r²SCAN predicts that Al2 B4 Li1 N1 (R-3m, rhombohedral) has a volume of 9 Å³/atom.